Crystal; Symmetry; Case; Theory; Remark; Result
InAlSeS2; No. 36; p-type carriers; HSE06 + spin-orbit coupling; -; "600 K Seebeck coefficient when doped to 1e+18 carriers per cubic centimeter 707 μV K⁻¹; 600 K Seebeck coefficient when doped to 1e+19 carriers per cubic centimeter 509 μV K⁻¹; 600 K Seebeck coefficient when doped to 1e+20 carriers per cubic centimeter 314 μV K⁻¹; 600 K Seebeck coefficient when doped to 1e+21 carriers per cubic centimeter 138 μV K⁻¹"
MgMo2O7; P21; electrons; r2SCAN + spin-orbit coupling; The electrons are so heavy that they may hop rather than move in bands, which the calculation assumes; "900 K Seebeck coefficient when doped to 1e+18 carriers per cubic centimeter -822 μV K⁻¹; 900 K Seebeck coefficient when doped to 1e+19 carriers per cubic centimeter -624 μV K⁻¹; 900 K Seebeck coefficient when doped to 1e+20 carriers per cubic centimeter -425 μV K⁻¹; 900 K Seebeck coefficient when doped to 1e+21 carriers per cubic centimeter -227 μV K⁻¹"